Calculated properties

Formula & Symmetry & System & Method & Remark & Result \\
\hline
tetragonal TiWAl6 & P4/mmm & (001) biaxial strain, ε = -2.4% & PW91 & - & mean density of states in a window of roughly ±0.2 eV centred on E_F 0.310 states/eV per atom; E(ε) − E(0) 18.25 meV per atom; ⟨σ_∥⟩ (tension positive) -8.164 GPa \\
tetragonal Mn2GaAlPb2 & P4mm & - & LDA & doubtful: the result may owe much to the strain of another method's geometry & mean density of states in a window of roughly ±0.2 eV centred on E_F 0.785 states/eV per atom; DOS spin polarization near E_F -18.77 %; largest single-site spin moment (m_max) 2.891 μ_B \\
monoclinic Ta3IrSi4 & Pm & - & vdW-DF-cx & - & mean density of states in a window of roughly ±0.2 eV centred on E_F 0.365 states/eV per atom \\
Ni2BiBr & P-6m2 & at 10 GPa & r²SCAN & - & mean density of states in a window of roughly ±0.2 eV centred on E_F 0.363 states/eV per atom; mean magnitude of the group velocity on the Fermi surface 5.338 10⁵ m/s \\
hexagonal ZrMoN2 & P-6m2 & - & PW91 & - & mean density of states in a window of roughly ±0.2 eV centred on E_F 0.398 states/eV per atom; mean magnitude of the group velocity on the Fermi surface 4.396 10⁵ m/s \\
trigonal TaNb3N4 & P3m1 & - & GGA-PBE & - & mean density of states in a window of roughly ±0.2 eV centred on E_F 0.273 states/eV per atom \\
Rb2KVF6 & Fm-3m & - & GGA-PBE & - & mean density of states in a window of roughly ±0.2 eV centred on E_F 0.757 states/eV per atom; DOS spin polarization near E_F 100 %; largest single-site spin moment (m_max) 2.048 μ_B \\
dhcp Pd & - & (0001) biaxial strain, ε = +1% & revPBE+SOC & - & mean density of states in a window of roughly ±0.2 eV centred on E_F 2.203 states/eV per atom; mean magnitude of the group velocity on the Fermi surface 2.145 10⁵ m/s \\
LiRhAl2 & Fm-3m & -1% biaxial strain in the (001) plane & GGA-PBE & - & mean density of states in a window of roughly ±0.2 eV centred on E_F 0.364 states/eV per atom; mean magnitude of the group velocity on the Fermi surface 8.155 10⁵ m/s \\
monoclinic NbMoSe4 & Cm & under uniaxial strain of -0.75% in the [100] direction & GFN1-xTB (tight binding) & - & mean density of states in a window of roughly ±0.2 eV centred on E_F 0.726 states/eV per atom; E(ε) − E(0) 0.494 meV per atom; uniaxial tensile stress (negative in compression) -0.868 GPa \\
orthorhombic TiSi & Cmmm & - & GGA-PBE & - & mean density of states in a window of roughly ±0.2 eV centred on E_F 0.568 states/eV per atom \\
TiMoN2 & P-6m2 & +2.4% uniaxial strain along [1-100], other dimensions held & GGA-PBEsol & - & mean density of states in a window of roughly ±0.2 eV centred on E_F 0.630 states/eV per atom; mean magnitude of the group velocity on the Fermi surface 2.602 10⁵ m/s \\